Calculated properties

We ran WC on AlGaN$_4$Sc$_2$ (space group P4/mmm, tetragonal) (at 7.5 GPa) and found that its theoretical min. direct gap is 0.676 eV. When HgSe$_2$Te$_2$Zn$_3$ (space group R3m, rhombohedral) (+2% uniaxial strain along [1-100]) is calculated with HSE06, the theoretical min. direct gap is 0.429 eV, the E$_{strained}$ − E$_{unstrained}$ is 2.015 meV atom⁻¹ and the uniaxial tensile stress (negative in compression) is 1.175 GPa. We ran evGW0@r²SCAN on BiHfIr (space group F$\bar{4}$3m, cubic) (on the lattice of HfCoBi) and found that its theoretical min. direct gap is 1.038 eV. When CaCdSe$_2$ (space group R$\bar{3}$m, rhombohedral) is calculated with HSE06, the theoretical min. direct gap is 2.624 eV. We ran GW (G₀W₀@PBE) on AuC$_2$N$_3$ (space group Cmcm, orthorhombic) (+2.4% biaxial strain in the (001) plane) and found that its theoretical min. direct gap is 4.343 eV. We ran TPSSh on Cd$_2$Mg$_4$Se$_5$Te (space group P1, triclinic) and found that its theoretical min. direct gap is 2.567 eV. We ran HSE06+D3 on Bi$_2$F$_2$STe (space group P3m1, trigonal) and found that its theoretical min. direct gap is 1.923 eV. We ran LDA on AgAuRb$_2$S$_2$ (space group C2/m, monoclinic) and found that its theoretical min. direct gap is 1.535 eV. When Ba2MgCaSe4 (space group P2/m) is calculated with r²SCAN+D3(BJ), the theoretical min. direct gap is 2.202 eV. When HgMgSe$_2$ (space group P$\bar{4}$m2, tetragonal) (+3.6% biaxial strain in the (001) plane) is calculated with RS-DDH, the theoretical min. direct gap is 1.320 eV. When ZnHgO2 (space group C2/c) is calculated with LDA, the theoretical min. direct gap is 0.884 eV. We ran DD-r²SCANH on Mg$_3$STe$_2$ (space group P$\bar{3}$m1, trigonal) (-1% biaxial strain in the (10-10) plane) and found that its theoretical min. direct gap is 2.586 eV. When CdPRb (space group P4/nmm, tetragonal) is calculated with r²SCAN, the theoretical min. direct gap is 1.003 eV. We ran HSE06 on Cl$_5$SbSr$_4$ (space group Immm, orthorhombic) and found that its theoretical min. direct gap is 2.063 eV. When F$_6$PbRb$_2$Zn (space group Fm$\bar{3}$m, cubic) is calculated with r²SCAN, the theoretical min. direct gap is 5.316 eV. When Br$_3$K$_2$Rb (space group P$\bar{3}$m1, trigonal) (on the lattice of RbK2I3) is calculated with r²SCANh, the theoretical min. direct gap is 5.067 eV. When LaOPZn (space group P4/nmm, tetragonal) is calculated with GGA-PBEsol, the theoretical min. direct gap is 0.493 eV. In the lab, it shows a band gap of 1.5 eV (approximate). When Be$_2$SSe (space group I$\bar{4}$2d, tetragonal) is calculated with DD-r²SCANH, the theoretical min. direct gap is 4.237 eV. When CaPb3Ga4O10 (space group P1) is calculated with AM05, the theoretical min. direct gap is 1.462 eV. When GaNaO$_2$ (space group I$\bar{4}$2d, tetragonal) (-2% biaxial strain in the (100) plane) is calculated with RS-DDH, the theoretical min. direct gap is 6.017 eV. We ran PBEsol+D3 on CsNa$_3$P$_2$Rb$_2$ (space group R$\bar{3}$m, rhombohedral) and found that its theoretical min. direct gap is 0.336 eV. We ran HSE06 on AgNaO$_2$ (space group C2/m, monoclinic) and found that its theoretical min. direct gap is 2.732 eV. When Br$_6$Ge$_2$KTl (space group R3, rhombohedral) is calculated with HSE06, the theoretical min. direct gap is 3.553 eV. When Al$_2$InN$_4$Sc (space group C2/m, monoclinic) is calculated with TASK, the theoretical min. direct gap is 2.942 eV. When Mg$_4$O$_5$Zn (space group I4/mmm, tetragonal) (+2.4% biaxial strain in the (001) plane, other dimensions held) is calculated with GGA-PBEsol, the theoretical min. direct gap is 3.272 eV. When BaO$_3$Pt (space group Cmcm, orthorhombic) is calculated with LDA, the theoretical min. direct gap is 0.613 eV. We ran r²SCAN+D4 on BrClCuLi$_4$N (space group Imm2, orthorhombic) (-0.5% biaxial strain in the (010) plane) and found that its theoretical min. direct gap is 1.450 eV. When Mg5Se2Te3 (space group I-4m2) (+1.6% uniaxial strain along [001]) is calculated with HSEsol, the theoretical min. direct gap is 2.862 eV. We ran HSE06 on AlHfIrMg (space group F$\bar{4}$3m, cubic) and found that its theoretical min. direct gap is 1.987 eV and its directionally averaged hole effective mass (harmonic mean) is 0.567 m_0. When CsH$_5$K$_2$Tl$_2$ (space group C2/m, monoclinic) is calculated with HSE12s+SOC, the theoretical min. direct gap is 1.221 eV. We ran LC-ωPBE on C40 CrSi$_2$ (space group P6$_2$22, hexagonal) and found that its theoretical min. direct gap is 6.125 eV. Experimentally, it has a smallest direct gap of 0.67 eV (optical absorption). When Cd$_3$Se$_4$Zn (space group Amm2, orthorhombic) (+2.4% shear strain between [010] and [100]) is calculated with r²SCANh, the theoretical min. direct gap is 1.641 eV, the E$_{strained}$ − E$_{unstrained}$ is 0.514 meV atom⁻¹ and the shearing stress (τ) is 0.253 GPa.